## Zn3MgSe4 (space group P-43m)
LDA results
directionally averaged hole effective mass (harmonic mean): 0.256 m_e

## CdCaNH (space group P6_3mc)
PBEsol+D3(BJ)-ATM results
directionally averaged hole effective mass (harmonic mean): 0.757 m_e
VRH shear modulus G: 44.13 GPa
Young's modulus E in the Hill approximation: 109.9 GPa
elastic stiffness constant C11: 161.2 GPa
elastic stiffness constant C12: 43.19 GPa